We ran r2SCAN on LiLuMo₃O₈ (space group No. 186) and found that its formation energy is -2.49 eV atom⁻¹.
We ran r2SCAN on PdAl₃O₆H₂ (space group No. 164) and found that its formation energy is -2.38 eV atom⁻¹.
When GeS₂F₁₂ (space group No. 58) is calculated with r2SCAN+rVV10, the formation energy is -2.10 eV atom⁻¹.
We ran r2SCAN+rVV10 on Zn₂AlAsSe₂ (space group No. 36) and found that its formation energy is -0.74 eV atom⁻¹.